Calculated properties

With DFT-HSE06, we obtain for Ni on the Co site (Ni_Co) in cubic Co1 Ir7 (Fm-3m) (1 out of 4) an average DOS within approximately ±0.4 eV of the Fermi level of 0.557 states/eV per atom, an electron spin polarization in an energy window around EF of -11.55 %, a net spin magnetization integrated over the cell of 12.05 μB and a highest spin magnetic moment among all atomic sites of 2.442 μB.
Calculations on S on the P site (S_P) (site 1 of 4) in triclinic Cr1 P4 Si4 (P1) (1 out of 16) with PBEsol+DMFT yield a maximum long-time d-shell magnetic moment in the paramagnetic phase of 2.183 μB and a largest instantaneous d-shell magnetic moment of 2.692 μB.
With DFT-PBEsol, we obtain for trigonal Mg1 Se4 Te2 Zn5(10-10) surface (P31m) (film 6.2 angstroms in thickness) a surface energy per unit area of 0.3 J m⁻².
Calculations on a (001)-oriented slab of Rh4 Sr3 Zn2 (approximately 8 Å thick, indexed in the ordered unit cell, with Ir on the outermost Rh sites) with MS0 (remark: doubtful) yield an average DOS within approximately ±0.2 eV of the Fermi level of 0.804 states/eV per atom.
With r²SCAN+SOC, we obtain for the (110) surface of MgHfPtPd (F-43m) (11.4 Å film) (remark: doubtful: it includes the strain energy of another functional's geometry) a surface energy per unit area of 1.5 J m⁻².
Calculations on trigonal Mg6 Pd1 Rh2(10-10) surface (P-3m1) (film 7.8 angstroms in thickness) with DFT-r2SCAN yield a calculated energy gap of 0.0 eV.
Calculations on cubic In1 Pt1 Zn1 (F-43m) with r²SCAN+SOC (remark: doubtful: it includes the strain energy of another functional's geometry) yield an E_f of -0.5 eV per atom.
Calculations on tetragonal Nb4 Si1 Zn1 (P4/mcc) with PET-OMAD-S (machine-learned potential) yield an E_f of -0.3 eV per atom.
Calculations on Ta5Mo2 (I4/mmm) with DFT-HSE06 yield an average DOS within approximately ±0.2 eV of the Fermi level of 0.864 states/eV per atom.
Calculations on monoclinic Au1 Sc4 Se3 (P2/c) with DFT-r2SCAN yield an E_f of -1.6 eV per atom.
Calculations on monoclinic Ba5 I6 S3 Sr1 (Cm) with HSE06+D3 yield a directionally averaged hole effective mass (harmonic mean) of 0.952 m_0 and a ΔE_mix vs. R-3m Sr2SI2 and R-3m Ba2SI2 of 3.444 meV atom⁻¹.
Calculations on Ti substituting for Nb (14-fold site) in Nb3GaC (Cmcm) (1 in 18) with r²SCAN+rVV10+SOC (remark: doubtful: it includes the strain energy of another functional's geometry) yield a substitution energy E_sub of -0.3 eV.
With DFT-PBEsol, we obtain for rhombohedral Au4 Ni1 Sn10(10-11) surface (R-3m) (film 7.9 angstroms in thickness) a surface energy per unit area of 0.6 J m⁻².
With r²SCAN+SOC, we obtain for rhombohedral B1 Y1 (R-3m) an average DOS within approximately ±0.4 eV of the Fermi level of 0.701 states/eV per atom.
With HSE12s, we obtain for tetragonal Ba2 F1 O3 Y1(100) surface (P4/nmm) (film 6.5 angstroms in thickness) a conduction band minimum below the vacuum level of 1.1 eV.
With OFR2, we obtain for tetragonal Ba5 Mg1 Sr4 (P4/mmm) (remark: doubtful: it includes the strain energy of another functional's geometry) an E_f of 0.0 eV per atom.